Computed values

Calculations on W<sub>2</sub>Nb<sub>2</sub>Se<sub>3</sub>Te<sub>5</sub> (P3m1, trigonal) with BLYP yield a calculated band gap of 0.00 eV.
With GGA-PBEsol, we obtain for Co3NiSi8 (C2/m) a volume of 12.6 Å³ per atom.
Calculations on Zn<sub>2</sub>SnS<sub>3</sub> (P-3m1, trigonal) with GGA-PBEsol (remark: without LO-TO splitting) yield a top optical phonon of 275 cm⁻¹.
With PET-OMAD-S (machine-learned potential), we obtain for Li<sub>2</sub>InGa<sub>2</sub>As (P3m1, trigonal) (remark: without LO-TO splitting) a top optical phonon of 241 cm⁻¹.
Calculations on Bi3AsO7 (P-1) (+1% biaxial strain in the (001) plane) with GGA-PBE yield a volume of 15.0 Å³ per atom.
Calculations on Ti2Si3C5 (R3m) with r²SCAN (remark: doubtful) yield a mean electron mass of 0.75 electron masses.
Calculations on MnFePtCo<sub>5</sub> (Pmmm, orthorhombic) (under uniaxial strain of +2% in the [010] direction) with GGA-PBE yield a net moment of 1.77 μB per atom.
With GGA-PBE, we obtain for KSn<sub>2</sub>Cl<sub>5</sub> (I4/mcm, tetragonal) (P = 1 GPa) a volume of 27.6 Å³ per atom.
With GGA-PBEsol, we obtain for Eu<sub>6</sub>CdIn (P-6m2, hexagonal) a volume of 31.1 Å³ per atom.
Calculations on CoGeSb (Pbca, orthorhombic) with GGA-PBE yield a lattice constant a of 6.076 Å, a lattice constant b of 6.290 Å and a lattice constant c of 11.25 Å.
Calculations on FePtNi (P3m1, trigonal) (cell parameters taken from FeCoNi) with GGA-PBEsol yield a calculated band gap of 0.00 eV.
Calculations on PbSnO2 (P4mm) with LDA (VWN) yield a hole mass (harmonic mean over directions) of 2.221 m_e.
Calculations on AgP<sub>2</sub>VSe<sub>6</sub> (C2, monoclinic) with r²SCAN+rVV10 yield a largest spin moment on one atom of 1.939 μB.
When unstrained BaTiO3 (tetragonal, P4mm) is measured, the band gap is 3.3 eV. With GW (G0W0@PBE), we obtain for barium titanium oxide (Amm2, orthorhombic) (biaxially strained by -1.2% in the (001) plane) a calculated band gap of 3.70 eV.
With PW91, we obtain for TlBi<sub>2</sub> (P6/mmm, hexagonal) a resistivity times mean free path, ρλ (along c) of 8.528 10⁻¹⁶ Ω m².
Calculations on In<sub>3</sub>GaAs<sub>4</sub> (P-43m, cubic) with GGA-PBEsol yield a volume of 26.8 Å³ per atom.
Calculations on ScCuCdAl (F-43m) with GGA-PBEsol yield a volume of 16.8 Å³ per atom.
With GGA-PBEsol, we obtain for InAl<sub>2</sub>BP<sub>4</sub> (P3m1, trigonal) a volume of 19.4 Å³ per atom.
With GGA-PBEsol, we obtain for w-boron nitride (P6<sub>3</sub>mc, hexagonal) (under uniaxial strain of +1% in the [1-100] direction) an energy relative to the unstrained cell of 1.684 meV/atom and a uniaxial stress, positive in tension of 9.039 GPa.
Calculations on CuAuBrI (Pmm2, orthorhombic) (P = 6 GPa) with LAK yield a calculated band gap of 0.51 eV.
Calculations on YInN<sub>2</sub> (I4<sub>1</sub>/amd, tetragonal) with GGA-PBE (remark: without LO-TO splitting) yield a top optical phonon of 478 cm⁻¹.
With vdW-DF, we obtain for rubidium fluosilicate (Fm-3m, cubic) (under uniaxial strain of -0.5% in the [111] direction) a volume of 17.0 Å³ per atom.
Calculations on HfTi<sub>3</sub>O<sub>8</sub> (Immm, orthorhombic) (under uniaxial strain of -0.75% in the [010] direction) with GGA-PBE (remark: doubtful) yield a mean electron mass of 1.05 electron masses.
Calculations on Zn<sub>5</sub>SSe<sub>4</sub> (R3m, rhombohedral) with PET-OMat-S (machine-learned potential) yield an energy of formation of -0.73 eV per atom.
With r²SCAN+rVV10, we obtain for Hf<sub>2</sub>SnGeO<sub>8</sub> (Immm, orthorhombic) a volume of 11.5 Å³ per atom.
Calculations on Cs<sub>2</sub>SnPbCl<sub>6</sub> (P4/mmm, tetragonal) (biaxially strained by +2% in the (001) plane) with GGA-PBE yield a volume of 37.0 Å³ per atom.
With GGA-PBE, we obtain for In<sub>4</sub>AlSb<sub>5</sub> (R3m, rhombohedral) a density of 5.170 g/cm³, a mean distance to the nearest neighbour of 2.815 Å, a lattice constant a of 4.633 Å, a lattice constant c of 56.77 Å and a mean distance from the Al site to its 4 nearest neighbours of 2.767 Å.
Calculations on NbMn10Bi5 (I422) with GGA-PBE yield a lattice constant a of 10.51 Å and a lattice constant c of 5.573 Å.
Calculations on InGaAl4N6 (P3m1) with GGA-PBEsol yield a mean electron mass of 0.29 electron masses.
With PBE+D3(BJ), we obtain for ScB<sub>5</sub>N<sub>6</sub> (Amm2, orthorhombic) a density of 2.655 g/cm³, a mean distance to the nearest neighbour of 1.496 Å, a lattice constant a of 6.099 Å, a lattice constant b of 2.603 Å, a lattice constant c of 14.42 Å and a mean distance from the Sc site to its 3 nearest neighbours of 1.859 Å.
Calculations on rubidium tetrafluoroaluminate (P4/mbm, tetragonal) with HSE06@PBE yield a calculated smallest direct gap of 9.657 eV.
Calculations on CoRh2O4 (Fd-3m) (at 6 GPa) with PW91 yield a net moment of 0.43 μB per atom.